Simulation summary

hexagonal-diamond germanium [No. 194], substitutional nitrogen atom, substitution level 1/48 by r2SCAN -> lattice constant a 3.965 Å, lattice constant c 6.559 Å, mean distance from the doped site to its 4 nearest neighbours 2.122 Å, change in volume per atom -2.006 %
zirconium niobium molybdenum nitride (Zr3Nb2MoN6) [No. 156] by r2SCAN -> lattice constant a 3.053 Å, lattice constant c 16.65 Å